Simulation summary

LaCoGe(001) surface (#129), non-spin-polarized by r²SCAN => E_surf 0.4 J/m²